Relaxed structures from a DFT study of the gas-phase abstraction Rh(C2H4)2(acac) + NH2 → Rh(CH3C(O)CHC(CH2)O)(C2H4)2 + NH3; acac: acetylacetonate

They can include metastable forms and fragments. Learned potentials proposed many of the starting structures.

The reactants' complex (9 C, 17 H, 1 N, 2 O and 1 Rh atoms, doublet), relaxed in ωB97X-D3(BJ):
30
pbc="F F F"
Rh -0.514 -0.642 -0.604
C 0.275 -1.995 -2.05
H 1.338 -1.753 -2.117
H -0.281 -1.911 -2.986
C -0.213 -2.736 -0.977
H -1.158 -3.279 -1.054
H 0.467 -3.07 -0.188
C -2.198 -0.198 -1.835
H -2.043 -0.6 -2.838
H -2.311 0.887 -1.78
C -2.623 -1.006 -0.784
H -2.845 -2.063 -0.944
H -3.066 -0.555 0.11
C -0.946 2.739 2.055
H -1.843 2.408 2.602
H -0.257 3.236 2.751
H -1.277 3.458 1.29
C -0.322 1.546 1.37
O -1.091 0.946 0.554
C 1.005 1.198 1.68
H 1.521 1.829 2.404
C 1.716 0.088 1.189
C 3.118 -0.166 1.691
H 3.809 -0.167 0.834
H 3.16 -1.167 2.146
H 3.447 0.583 2.424
O 1.297 -0.765 0.344
N 0.386 0.774 -1.989
H 1.368 0.72 -1.711
H 0.081 1.662 -1.584
